Simulation summary

Crystal	Space group	Case	Theory	Remark	Result
amorphous SiO2 (1.4 free OH per nm²)	-	ligand transfer O* + COF2 → O-COF* + F*, which hands F to a top Si atom (originally bonded to 4 O), lateral cell area of 1.45 nm²	ωB97M-V//r2SCAN+rVV10 with a CCSD(T) cluster correction	not checked against measurements; one patch of a glass that a learned potential made; the site is in a strained three-membered ring; the surface is metastable, as it has a lower form	intrinsic barrier from the adsorbed state 1.51 eV; ΔETS (relative to the separated reactants) 1.14 eV; reverse activation energy 3.40 eV; overall activation barrier (maximum energy increase from any state to a subsequent one) 1.51 eV
first intermediate formed when aqueous HF cleaves the Si-N bond of the silicon nitride model cluster SiF3-NHSiH3	-	6 further explicit waters, etchant at 1 mol/L, associative path; at this point: adduct	ωB97M-V/SMD//B3LYP-D4	-	Si-N WBO (bond to leaving group) 0.80; IAO charge on the central Si atom 1.99 e; partial charge on the leaving nitrogen from intrinsic atomic orbital analysis -1.20 e
hexagonal N6 Ta5	P63/mcm	F_i diffusion, HF/H2 atmosphere with 1 bar of each gas, along the fastest direction [001], extrapolated from the dilute regime assuming no compound forms	RPBE + harmonic transition-state theory on rescaled r2SCAN geometries and vibrations	not checked against measurements; the real crystal is probably full of vacancies, unlike this ideal one; one saddle of the network is mostly a move of host atoms, with an assumed prefactor	log10 P (permeability in atoms/m/s, T = 100 °C) -54.8; log10 P (permeability in atoms/m/s, T = 400 °C) -22.8; log10 P (permeability in atoms/m/s, T = 800 °C) -7.9
the reaction Ni(dmap)2* → Ni(CH3N(CH3)CH2C(CH3)O)(dmap)* + H* on Ni/Si-terminated NiSi(111) precovered with 1.3 dmap per nm²	-	1.54 nm² cell, dmap: 1-dimethylamino-2-propoxide	RPBE//rev-vdW-DF2	the barrier may be far too high, as the path may not begin at the reactant's lowest pose; the clean surface was searched harder than the layer	change in transition-state energy from the clean surface, with both energies relative to the gas 0.67 eV
pristine CoSi2(111) terminated by a complete Si–Co–Si triple layer	-	Cl atom (bonded to Si of the surface) of reacted WCl6 (split into Cl5W (on Co and Si) and Cl (on Si)), surface coverage 0.91 nm⁻²	r2SCAN+rVV10	other products may be lower	Cl–Si bond length to the surface 2.08 Å; z coordinate relative to the highest non-hydrogen atom of the slab without adsorbate 1.9 Å
a-InZnO (In:Zn = 2:1)	-	O atom (bonded to 3 In and 1 Zn; 3.59 Å from the defect) at an O vacancy holding one H (charge +1; as H on metal; the missing O was bonded to 3 In and 1 Zn; nearest metals Zn at 2.0 Å, In at 2.1 Å, In at 2.2 Å, In at 2.8 Å and In at 3.5 Å)	HSE06 on r2SCAN geometries	such values missed their lab check; a learned potential made the glass; the sign means little, as η is near 1	C_Q (e²qQ/h) of ¹⁷O -2.80 MHz
m-HfO2	-	defect pair of a Si dopant on a Hf site and a W dopant on a Hf site, charge +1, spin 1/2, about C1 symmetry, nucleus: Hf with 7 O at 2.04 to 2.25 Å, 3.42 Å from the atom with the most spin	PBEsol on HSE06 geometries	-	Voronoi spin population of the atom 0.011 electrons
wurtzite GaN	-	defect pair of a Cd dopant on a Ga site and a Zn dopant on a Ga site, charge 0, spin 1, about C1 symmetry, nucleus: Ga with 4 N at 1.93 to 1.95 Å, 4.8 Å from the atom with the most spin	DD-PBE0 on HSE06 geometries	-	CQ(⁶⁹Ga) 13.1 MHz; Voronoi spin population of the atom -0.004 electrons